Q: What does HSEsol+SOC give for the (110) surface of NbRh$_{2}$Al$_{3}$ in P4/mmm (8.3 Å thin film)?
A: The electron work function is 4.52 eV.

Q: What does r2SCAN+SOC give for $\mathrm{Ge_{Ga}}$ in TiNbGaAl in Pmmm (1 out of 8)?
A: The electronic density of states near the Fermi level (within about 0.4 eV) is 0.510 states/eV per atom.

Q: What does HSE06 give for neutral $\mathrm{Ni_{Ti}}$ in Ti$_{2}$Ni$_{3}$Cu in P-3m1 (36-atom supercell) (remark: doubtful: a reported test of magnetic order or of stability may not show what is said of it)?
A: The electronic density of states near the Fermi level (within about 0.4 eV) is 0.530 states/eV per atom.

Q: What does vdW-DF3-opt1 give for Rb4Zn2PbSn in Amm2?
A: The directionally averaged hole effective mass (harmonic mean) is 0.992 mₑ.

Q: What does r2SCAN+rVV10 give for the (110) surface of LiTiFePt in F-43m (6.2 Å film) (remark: doubtful)?
A: The electron work function is 3.93 eV.

Q: What does r2SCAN give for $\mathrm{Y_{Sn}}$ in kesterite CZTS (1 out of 4)?
A: The cell length a is 5.409 angstrom, the c-axis lattice parameter is 10.96 angstrom, the mean distance between the dopant and its 4 nearest neighbours is 2.587 angstrom and the relative change in volume per atom is 1.140 %.

Q: What does MACE-MPA-0 (machine-learned potential) give for a neutral S-on-Te antisite (site 4 of 4) in WMoS2Te2 in Pm (24-atom cell, from the pure elements) (remark: doubtful: it includes the strain energy of another functional's geometry)?
A: The defect formation energy is -1.17 eV.

Q: What does r2SCAN give for ZrCoCu$_{2}$ in Fmmm?
A: The calculated E$_{g}$ is 0.00 eV.

Q: What does MACE-MPA-0+D3(BJ) (machine-learned potential) give for a neutral S vacancy in Li2Cu2TiS4 in I-42m (36-atom cell, from the pure elements)?
A: The defect formation energy is 4.22 eV.

Task: estimate the r2SCAN+D3(BJ) result for a two-dimensional crystal of Hf$_{2}$ZrTi$_{2}$S$_{10}$ in C2/m (1L nanosheet).
Answer: electron affinity χ 5.63 eV

Task: estimate the rev-vdW-DF2 result for $\mathrm{As_{Ge}}$ in Ni$_{7}$GeSb$_{2}$P$_{2}$ in I4/mmm (1 out of 4).
Answer: electronic density of states near the Fermi level (within about 0.4 eV) 0.469 states/eV per atom

Q: What does r2SCAN give for Pb$_{2}$Sn$_{2}$S$_{2}$TeSe in C2/m (remark: doubtful: the gap is so narrow that the bands may be crossed or inverted)?
A: The calculated E$_{g}$ is 0.11 eV.

Task: estimate the r2SCAN result for niobium dioxide in P-1.
Answer: calculated E$_{g}$ 0.00 eV
In the lab, NbO2 (I41/a) shows a band gap of 0.88 eV.

Task: estimate the PBEsol+D3 result for NaAgTeI$_{6}$ in R3.
Answer: shear modulus (VRH average) 9.69 GPa, Young's modulus E in the Hill approximation 25.12 GPa, maximum phonon frequency at Γ (simulation cell) 176.3 cm⁻¹, ΔH$_{mix}$ relative to Ag$_{2}$TeI$_{6}$ (R-3) and Na$_{2}$TeI$_{6}$ (R-3) 3.999 meV atom⁻¹ and Poisson's ratio (Voigt–Reuss–Hill average) 0.296

Task: estimate the OFR2 result for SnGe3SeSTe2 in Pm (remark: doubtful: it includes the strain energy of another functional's geometry).
Answer: ΔH$_{mix}$ relative to SnGe$_{3}$Se$_{2}$Te$_{2}$ (R3m) and SnGe$_{3}$S$_{2}$Te$_{2}$ (R3m) 4.849 meV atom⁻¹

Task: estimate the PBEsol result for the (10-10) surface of Au5Ag in P-62m (4.3 Å film).
Answer: electronic density of states near the Fermi level (within about 0.2 eV) 0.254 states/eV per atom